DFT results

Crystal, Space group, Functional, 300 K nanowire resistivity for a square cross section 8 nm on a side [μΩ·cm]
Ag2CdPd, I4/mmm, PBEsol, 13.7
CNPa2, P4/mmm, PBEsol, 19.4
Cd2ISr2, P63/mmc, PBEsol, 36.8
KAlSi, P4/nmm, PBEsol, 72.5
BCaN, C2/m, PBEsol, 20.6
CuSe2, R-3m, PBEsol, 29.2
MgHf2RuRh2, P4/mmm, PBEsol, 58.1
AlH3La2Si, Pm, PBEsol, 61.8
BMoRe, Fmmm, PBEsol, 18.2
BiThTe, I4/mmm, PBEsol, 31.3
MgMo3N4, R-3m, PBEsol, 23.6
Au4CaMg2, I4/mmm, PBEsol, 26.1
HgPd2Zn, P4/mmm, PBEsol, 16.6
Cu4KRbSi2, R-3m, PBEsol, 19.5
CaPd2Zn3, P6/mmm, PBEsol, 14.0
AlGa2Li, P4/mmm, PBEsol, 14.7
CdPt2Zn, P4/mmm, PBEsol, 14.8
B4LiNb, P6/mmm, PBEsol, 31.5
Al2CuRh, P4/mmm, PBEsol, 18.5
Rh2ZnIn, Fm-3m, PBEsol, 21.7
L12 Rh3Th, -, PBEsol, 18.4
In3La, Pm-3m, PBEsol, 31.8
1T-SiTe2, -, PBEsol, 59.9
Y2CuSi3, P-6m2, PBEsol, 27.4